{"compound": "Sr3Ga3Ge2TaO14", "space_group": "P321", "system": "+3% (0001) biaxial strain", "method": "HSE06", "ε⊥ (normal to the (0001) plane) [%]": -2.207}
{"compound": "Rh2Ni3", "space_group": "Immm", "system": "+1.5% (001) biaxial strain", "method": "PBEsol", "mean density of states in a window of roughly ±0.2 eV centred on EF [states/eV per atom]": 1.973, "spin polarization around the Fermi energy [%]": -0.76, "energy difference ΔE with respect to the unstrained lattice [meV per atom]": 6.552, "direction-averaged in-plane stress σip (positive for tension) [GPa]": 6.042}
{"compound": "Y2MnS4", "space_group": "Fd-3m", "method": "PBEsol", "remark": "without LO-TO splitting", "maximum zone-center phonon frequency (no LO-TO splitting) [cm-1]": 325}
{"compound": "NaGaGeSe4", "space_group": "I-4", "method": "HSE06", "calculated band-gap energy [eV]": 3.12}